We ran hybrid DFT (HSE06) on an Y2AuAg3(110) slab in P4mm (7.8 Å film) (remark: doubtful: it includes the strain energy of another functional's geometry) and found that its surface energy is 1.01 J/m².